Calculated properties

Q: What does r²SCAN+rVV10 give for RbDyZnTe3 (Cmcm, orthorhombic)?
A: The Rb RMS displacement per axis at 298 K is 0.164 Å, the Dy RMS displacement per axis at 298 K is 0.116 Å, the Zn RMS displacement per axis at 298 K is 0.132 Å and the Te RMS displacement per axis at 298 K is 0.116 Å.

Task: estimate the r²SCAN+U result for Mn2VSbO6 (P21/c, monoclinic).
Answer: Mn RMS displacement per axis at 298 K 0.082 Å, V RMS displacement per axis at 298 K 0.059 Å, Sb RMS displacement per axis at 298 K 0.054 Å and O RMS displacement per axis at 298 K 0.081 Å

Q: What does r²SCAN+rVV10 give for BiGaAl2S6 (C2/c, monoclinic)?
A: The Bi RMS displacement per axis at 298 K is 0.146 Å, the Ga RMS displacement per axis at 298 K is 0.128 Å, the Al RMS displacement per axis at 298 K is 0.135 Å and the S RMS displacement per axis at 298 K is 0.141 Å.

Task: estimate the r²SCAN+U result for Li2NiO3 (C2/m).
Answer: Li RMS displacement per axis at 298 K 0.105 Å, Ni RMS displacement per axis at 298 K 0.051 Å and O RMS displacement per axis at 298 K 0.067 Å

Q: What does DFT (r2SCAN) give for CaSnO3 (calcium stannate) (Cmcm, orthorhombic)?
A: The Ca RMS displacement per axis at 298 K is 0.078 Å, the Sn RMS displacement per axis at 298 K is 0.057 Å and the O RMS displacement per axis at 298 K is 0.072 Å.

Q: What does DFT (r2SCAN) give for Ac2O3 (P-3m1)?
A: The Ac RMS displacement per axis at 298 K is 0.076 Å and the O RMS displacement per axis at 298 K is 0.103 Å.

Q: What does DFT (r2SCAN) give for BaZnV2O7 (barium zinc pyrovanadate) (P21/c, monoclinic)?
A: The Ba RMS displacement per axis at 298 K is 0.118 Å, the Zn RMS displacement per axis at 298 K is 0.112 Å, the V RMS displacement per axis at 298 K is 0.097 Å and the O RMS displacement per axis at 298 K is 0.127 Å.

Q: What does DFT (r2SCAN) give for Y2MnS4 (Fd-3m, cubic)?
A: The Y RMS displacement per axis at 298 K is 0.095 Å, the Mn RMS displacement per axis at 298 K is 0.101 Å and the S RMS displacement per axis at 298 K is 0.097 Å.

Q: What does r²SCAN+rVV10 give for Zn(BF4)2 (zinc tetrafluoroborate) (C2/c, monoclinic)?
A: The Zn RMS displacement per axis at 298 K is 0.162 Å, the B RMS displacement per axis at 298 K is 0.153 Å and the F RMS displacement per axis at 298 K is 0.172 Å.

Task: estimate the r²SCAN+U+rVV10 result for CsFeI3 (C2/c, monoclinic).
Answer: Cs RMS displacement per axis at 298 K 0.200 Å, Fe RMS displacement per axis at 298 K 0.153 Å and I RMS displacement per axis at 298 K 0.161 Å

Task: estimate the DFT (r2SCAN) result for TiGeSi (C2/c).
Answer: Ti RMS displacement per axis at 298 K 0.060 Å, Ge RMS displacement per axis at 298 K 0.072 Å and Si RMS displacement per axis at 298 K 0.075 Å

Q: What does r²SCAN+U give for Sr2CoTaO6 (Fm-3m, cubic)?
A: The Sr RMS displacement per axis at 298 K is 0.077 Å, the Co RMS displacement per axis at 298 K is 0.048 Å, the Ta RMS displacement per axis at 298 K is 0.049 Å and the O RMS displacement per axis at 298 K is 0.084 Å.

Task: estimate the DFT (r2SCAN) result for BaCaRu2O8 (R-3, rhombohedral).
Answer: Ba RMS displacement per axis at 298 K 0.145 Å, Ca RMS displacement per axis at 298 K 0.124 Å, Ru RMS displacement per axis at 298 K 0.114 Å and O RMS displacement per axis at 298 K 0.141 Å

Q: What does DFT (r2SCAN) give for EuClF (europium fluorochloride) (P4/nmm, tetragonal)?
A: The Eu RMS displacement per axis at 298 K is 0.093 Å, the Cl RMS displacement per axis at 298 K is 0.109 Å and the F RMS displacement per axis at 298 K is 0.103 Å.

Task: estimate the DFT (r2SCAN) result for EuCrO4 (I41/amd, tetragonal).
Answer: Eu RMS displacement per axis at 298 K 0.083 Å, Cr RMS displacement per axis at 298 K 0.077 Å and O RMS displacement per axis at 298 K 0.109 Å

Q: What does DFT (r2SCAN) give for Zr3GeO (Cmcm, orthorhombic)?
A: The Zr RMS displacement per axis at 298 K is 0.063 Å, the Ge RMS displacement per axis at 298 K is 0.067 Å and the O RMS displacement per axis at 298 K is 0.074 Å.